Within scalar-relativistic r2SCAN, an isolated pair of neutral Ag and Tl atoms (lowest electronic state found, positive if the Tl end is positive) is found to have a dipole moment with the atoms 1.5 Å apart of 0.58 D, a dipole moment with the atoms 1.6 Å apart of 0.48 D, a dipole moment with the atoms 1.8 Å apart of 0.92 D, a dipole moment with the atoms 2 Å apart of 0.97 D, a dipole moment with the atoms 2.2 Å apart of 1.13 D and a dipole moment with the atoms 2.4 Å apart of 1.43 D.